DFT results

WC run on Ag7In3 [C2/m] finished: density of states within about 0.2 eV of the Fermi level = 0.274 states/eV per atom
r2SCAN meta-GGA run on AgCuGeSe3 [Cc], (010) surface, 18.1 Å film finished: ionization potential = 5.2 eV
TASK run on In2Al3P4Sb [R3m], (11-20) surface, 4.1 Å film finished: electron affinity = 3.0 eV
DFT (PBEsol) run on Co3PtNi2 [I41/amd], (001) surface, 15.8 Å film finished: surface energy = 2.9 J/m²
r²SCAN+D3(BJ)-ATM run on K2CuNbSe4 [Fddd], (100) surface, 7.1 Å film (remark: doubtful: it includes the strain energy of another functional's geometry) finished: surface energy = 1.0 J/m²
MACE-MPA-0 (machine-learned potential) run on Sr₂CaWN₄ [Pmn2₁], Ta at the W position, substituted fraction x = 1/4 finished: substitution energy = -0.5 eV
DFT-LDA run on (0 0 1) HfCoSi surface [Pnma], 7.0 Å thick film finished: work function = 4.0 eV
r2SCAN meta-GGA run on Y₅Bi₄Sb [Immm] finished: energy of formation = -1.2 eV per atom
HSE06+D3(BJ) run on NbMo₃S₄Se₄ [Pmm2], Sb at the Se position (next to 3 Mo), substituted fraction x = 1/8 finished: density of states within about 0.4 eV of the Fermi level = 0.369 states/eV per atom
N12 run on (1 0 0) ordered In₀.₄Al₀.₆N surface [C2], 3.6 Å thick film finished: ionization potential = 4.6 eV
HSEsol run on (1 1 0) ordered Hf₀.₈Zr₀.₂C surface [I4/m], 5.2 Å thick film finished: density of states within about 0.2 eV of the Fermi level = 0.072 states/eV per atom
DFT (PBEsol) run on RuB₂ [Pmmn], Ca at the Ru position, substituted fraction x = 1/8 finished: density of states within about 0.4 eV of the Fermi level = 0.286 states/eV per atom
DFT-LDA run on SiP, neutral P-on-Si antisite in a sheet, 64-atom cell, P-rich (remark: doubtful: it includes the strain energy of another functional's geometry) finished: defect formation energy = 1.1 eV
EV93 run on VSnSe4 [C2/m], sheet, 1 layer finished: work function = 5.1 eV
PBEsol+D3(BJ) run on CaAg₂SnS₄ [I4̄2m], Cl at the S position, substituted fraction x = 1/16 finished: computed widest gap near the Fermi level = 0.731 eV, computed gap between filled and empty levels = 0.000 eV
HSE06 hybrid DFT run on Ga₂AlBAs₄ [R3m], neutral vacancy on the B sublattice, 72-site supercell finished: computed widest gap near the Fermi level = 0.596 eV, computed gap between filled and empty levels = 0.000 eV